* monoclinic Ti7Al2O15 [#12]: r2SCAN meta-GGA elongation of the equilibrium morphology 1.25, flatness of the Wulff polyhedron 1.18, surface area fraction of the dominant form on the equilibrium crystal shape 28 %, average surface energy γ_avg of the Wulff particle 1.27 J m-2, formation energy of a 5 nm nanoparticle -3.147 eV per atom
* cubic ordered Ba0.25Sr0.75TiO3 [#229]: r2SCAN+rVV10 net magnetic moment μ 0.00 μB per atom
* (101) tetragonal Cd2GeS4 surface [#121]: r2SCAN+rVV10 ionisation potential from a semi-local functional 6.77 eV, electron affinity χ from a semilocal functional 4.24 eV
* normal spinel Mg2SnO4 [Fd-3m]: HSE06 hybrid DFT calculated band gap 3.77 eV
* monoclinic Al2BeSiO6 [#14]: r2SCAN meta-GGA volume 8.5 Å³ per atom
* orthorhombic ordered GaSb0.125As0.875 [#25]: r2SCAN meta-GGA volume 23.5 Å³ per atom
* orthorhombic Pb3RhNi [#62]: r2SCAN meta-GGA E_f 0.01 eV per atom
* (210) cubic germanium telluride surface [#198]: r2SCAN meta-GGA specific surface energy 0.22 J m-2